First-principles data

Within r2SCAN meta-GGA, the N<sub>Ga</sub> defect in wurtzite GaN (#186) (charge +3, Cs symmetry, local vibrational mode: the 3rd highest of 6) is found to have a mode localization by kinetic energy fraction on the more strongly participating of 2 N neighbors 1.40 Å from the defect's N of 0.31, a mode localization by kinetic energy fraction on the more weakly participating of 2 N neighbors 1.40 Å from the defect's N of 0.30, a fraction of the mode's kinetic energy on one N atom 1.31 Å from the defect N atom of 0.25 and a proportion of the vibrational mode's kinetic energy localised on the nitrogen of the defect of 0.12.

Within r2SCAN meta-GGA, the Si<sub>Zn</sub>–N<sub>O</sub> complex in wurtzite ZnO (#186) (charge +1, Cs symmetry, local vibrational mode: the 10th highest of 10, in a phonon gap) is found to have a proportion of the vibrational mode's kinetic energy localised on the silicon of the defect of 0.17, a fraction of the mode's kinetic energy on an O atom 1.69 Å from the defect's Si (largest fraction among 3 such atoms) of 0.14, a kinetic energy distribution (KED) fraction for the 2nd most contributing of 3 O atoms located 1.69 Å from the defect Si of 0.13, a fractional contribution to the mode's kinetic energy from the 3rd largest contributor of 3 oxygen atoms 1.69 Å from the defect's silicon of 0.10, a greater of the fractional contributions to the mode kinetic energy from the 2 Zn neighbours 1.99 Å away from the N of the defect of 0.09 and a kinetic energy fraction of the mode localized on the smaller contributor of the 2 Zn neighbors at 1.99 Å from the defect N of 0.08.

Within r2SCAN meta-GGA, Al on Zr's site next to C on O's site in HfZrO4 (Pc) (polar orthorhombic phase, Hf and Zr in alternate (001) planes, charge +3, at a 3-fold site of O, C1 symmetry, local vibrational mode: the 2nd highest of 3, an asymmetric O-C-O stretch) is found to have a proportion of the vibrational mode's kinetic energy localised on the carbon of the defect of 0.67, a fractional contribution to the kinetic energy of the mode from one oxygen atom located 1.31 Å from the defect carbon of 0.23 and a fractional contribution to the kinetic energy of the mode from one oxygen atom located 1.29 Å from the defect carbon of 0.09.

The O<sub>i</sub>–Si<sub>Ga</sub> complex in β-Ga<sub>2</sub>O<sub>3</sub> (charge +1, at a 4-fold site of Ga and a 3-fold site of O, Cs symmetry, local vibrational mode: the 5th highest of 5, mainly a stretch of Si-O) was studied in r2SCAN meta-GGA (remark: may lie within the host's longitudinal optical band), where its mode kinetic energy fraction on O at 1.63 Å from the defect Si atom (higher value of 2 such neighbors) equals 0.28, its fraction of the mode's kinetic energy on an O atom 1.63 Å from the defect's Si (smaller fraction of 2 such atoms) equals 0.27, its proportion of the vibrational mode's kinetic energy localised on the oxygen of the defect equals 0.24, its fractional contribution to the kinetic energy of the mode from one oxygen atom located 1.64 Å from the defect silicon equals 0.12 and its proportion of the vibrational mode's kinetic energy localised on the silicon of the defect equals 0.04.

Within r2SCAN meta-GGA, the Ti<sub>Si</sub>–Si<sub>C</sub> complex in 4H-SiC (4H polytype, charge +3, Cs symmetry, local vibrational mode: the 4th highest of 6, mostly of atoms other than the defect's Si, in a phonon gap) (remark: the ground state's spin is unsure) is found to have a kinetic energy distribution (KED) fraction for one carbon atom 1.93 Å from the defect's silicon of 0.26, a kinetic energy distribution (KED) fraction for one carbon atom 1.87 Å from the defect's silicon of 0.23, a modal kinetic energy fraction (one Si at 2.45 Å from the defect Si) of 0.09, a kinetic energy distribution (KED) fraction for one carbon atom 1.88 Å from the defect's silicon of 0.06 and a modal kinetic energy fraction (one Si at 2.44 Å from the defect Si) of 0.04.